DFT results

Task: estimate the r2SCAN on r2SCAN+rVV10 geometries result for reacted SiMe3Cl (split into C3H9Si (on O) and Cl (on Zr)) on clean monoclinic ZrO₂(001) surface (coverage = 0.93/nm2) (remark: the surface is metastable, as it has a lower form; other products may be lower).
Answer: adsorption-induced vacuum level shift ΔE_vac (relative to the surface without adsorbate) -0.18 eV